First-principles data

At the r2SCAN+rVV10 level, Ba2ThS6 (P42/nmc) shows a net magnetic moment of 0.00 μB per atom.

At the rev-vdW-DF2 level, AsP (Cmc21) shows a net magnetic moment of 0.00 μB per atom.

According to r2SCAN+rVV10, Al2S3 (R-3c) has a net magnetic moment of 0.00 μB per atom.

According to r2SCAN+rVV10, Tl3(SO4)F (P-43m) has a net magnetic moment of 0.00 μB per atom.

According to r2SCAN meta-GGA, Rh2S3 (R-3) has a net magnetic moment of 0.00 μB per atom.

According to r2SCANh, NaTl(IO3)2 (R3) has a net magnetic moment of 0.00 μB per atom.

At the r2SCAN+rVV10 level, Au2Se (P4/nmm) shows a net magnetic moment of 0.00 μB per atom.

According to DFT (PBEsol), BaMgTa2O6 (R3) has a net magnetic moment of 0.00 μB per atom.

According to r2SCAN meta-GGA, Ba3Mg8Ge6 (I4/mmm) has a net magnetic moment of 0.00 μB per atom.

According to r2SCAN meta-GGA, CaPt5 (P6/mmm) has a net magnetic moment of 0.00 μB per atom.

At the r2SCAN meta-GGA level, NaCrGeS4 (Pm) shows a net magnetic moment of 0.00 μB per atom.

At the r2SCAN meta-GGA level, MgPd4In3 (Im-3m) shows a net magnetic moment of 0.00 μB per atom.

At the HSE06+D3 level, ScHBrCl (Cmc21) shows a net magnetic moment of 0.00 μB per atom.

According to r2SCAN+rVV10, Sn2As (P-3m1) has a net magnetic moment of 0.00 μB per atom.

At the r2SCAN meta-GGA level, Sr(IO3)2·H2O (C2/c) shows a net magnetic moment of 0.00 μB per atom.

According to r2SCAN+rVV10, NaLiZnCl4 (Pc) has a net magnetic moment of 0.00 μB per atom.